Simulation summary

Crystal; Space group; Case; Functional; Remark; Result
NbAu₅; P2/m, monoclinic; -; MACE-MPA-0 (machine-learned potential); doubtful: it relaxed to a cell whose proportions differ from the given one's by over 8%; "G_H 29.13 GPa; Young's modulus (Voigt–Reuss–Hill average) 81.86 GPa; VRH Poisson's ratio 0.405; longitudinal sound velocity v_l (polycrystalline) 3.330 km s⁻¹; speed of sound (shear waves, polycrystal) 1.330 km s⁻¹; Debye temperature from elastic constants 170.8 K"
KNa₂P (100) surface; Pmmn, orthorhombic; d_slab = 4.9 Å; PBEsol+D3(BJ); -; conduction band minimum below the vacuum level 1.59 eV
W₂Al₅ (100) surface; P4/mbm, tetragonal; d_slab = 4.6 Å; HISS; doubtful: it includes the strain energy of another functional's geometry; E_surf 2.21 J/m2
quartz-type germanium dioxide (101̄1) surface; -; d_slab = 10.3 Å; DFT-PBEsol; -; E_surf 1.30 J/m2